Relaxed structures from a DFT study of Zn2SnO4 (P4122) with Ti on 6.25% of the Sn sites (7.7×10²⁰ cm⁻³); periodic array of neutral dopants, at the undoped r2SCAN lattice

They can include metastable forms, forms that only their symmetry keeps from distorting, and reference structures, such as a clean host or a free molecule. Many lattices were held, and may come from another functional.

A doped cell (64 O, 15 Sn, 1 Ti and 32 Zn atoms), relaxed in r2SCAN on the undoped crystal's lattice:
112
Lattice="6.133 6.133 8.6148 6.133 -6.133 -8.6148 -6.133 6.133 -8.6148" pbc="T T T"
Zn 1.57 1.557 -14.026
O 1.57 -0.056 -12.879
O 2.932 -1.573 -10.851
Zn 1.379 0.002 -10.771
Sn 1.434 3.066 -10.774
O 0.059 1.567 -10.717
O 2.928 1.577 -10.687
Zn 4.583 -1.555 -9.689
Zn -1.559 4.562 -9.706
Zn 4.58 4.584 -9.688
O 1.566 0.062 -8.67
O 1.576 2.931 -8.701
O 4.567 0.062 -8.56
Zn 0 1.377 -8.618
Sn 3.066 1.436 -8.615
Zn 6.133 1.377 -8.611
O 4.555 -3.201 -8.529
O -1.58 2.931 -8.533
O 4.557 2.931 -8.529
Zn 1.553 4.584 -7.541
O 6.065 -4.569 -6.511
Sn 4.693 -3.065 -6.46
Zn 4.754 0.002 -6.458
O -0.055 1.566 -6.515
O 3.205 1.577 -6.543
O 6.074 1.567 -6.512
Sn -1.428 3.065 -6.46
Sn 4.699 3.066 -6.456
Zn -1.409 6.142 -6.464
Zn 4.746 6.134 -6.462
O 3.201 -1.573 -6.378
O 6.07 -1.566 -6.408
O -2.917 4.565 -6.38
O -0.07 4.58 -6.417
O 3.202 4.555 -6.376
O 6.073 4.57 -6.408
Zn 1.56 1.56 -5.377
Zn 7.691 1.553 -5.383
Zn 1.53 7.685 -5.397
O 4.552 -2.925 -4.388
O 4.563 -0.056 -4.351
O -1.57 3.203 -4.388
O 4.555 3.204 -4.384
O -1.564 6.074 -4.363
O 4.565 6.072 -4.364
Sn 3.063 -1.432 -4.311
Zn 6.133 -1.376 -4.311
O 1.564 -0.059 -4.252
O 7.701 -0.061 -4.251
Sn -3.063 4.701 -4.304
Zn 0.002 4.74 -4.298
Sn 3.064 4.699 -4.302
Zn 6.133 4.757 -4.304
O 1.558 6.071 -4.256
O 7.711 -2.929 -4.231
O 1.587 3.193 -4.196
O 7.714 3.208 -4.227
Zn -1.53 1.552 -3.218
Zn 4.563 1.557 -3.204
Zn -1.56 7.693 -3.237
Zn 4.575 7.686 -3.232
O 2.917 -1.568 -2.235
O 6.193 -1.563 -2.207
O 9.064 -1.578 -2.239
Zn 1.409 0.009 -2.151
Zn 7.52 0.001 -2.153
Sn 7.573 3.068 -2.155
O 0.071 4.555 -2.197
O 2.937 4.567 -2.231
O 6.196 4.567 -2.206
Zn 1.375 6.131 -2.153
Sn 1.428 9.198 -2.154
O 0.092 1.553 -2.078
O 6.201 1.564 -2.104
O 9.073 1.579 -2.071
Sn 1.47 3.065 -2.107
O 0.055 7.699 -2.1
O 2.925 7.714 -2.07
O 2.963 1.575 -1.98
Zn 4.581 4.541 -1.056
O 7.68 0.072 -0.054
O 1.616 2.892 -0.062
O 7.711 2.931 -0.086
O 1.562 6.189 -0.052
O 1.58 9.064 -0.082
O 1.657 0.092 0.007
O 4.476 0.092 -0.007
Ti 3.066 1.333 0
Zn 0.038 1.412 0.022
Zn 6.095 1.412 -0.022
Sn 9.199 1.432 0
Sn 3.066 7.558 0
O 10.719 0.072 0.054
O 4.517 2.892 0.062
O 4.571 6.189 0.052
Zn 1.552 4.541 1.056
Zn 7.683 4.578 1.074
Zn 1.559 10.695 1.091
O 3.17 1.575 1.98
O 6.041 1.553 2.078
O 9.326 1.579 2.071
Sn 4.663 3.065 2.107
O 3.208 7.714 2.07
O 3.196 4.567 2.231
O 6.062 4.555 2.197
Zn 4.758 6.131 2.153
O 4.546 3.193 4.196
Sn 3.069 4.699 4.302
Zn 6.131 4.74 4.298
O 4.575 6.07 4.256
O 7.703 3.203 4.388
O 6.203 4.58 6.417
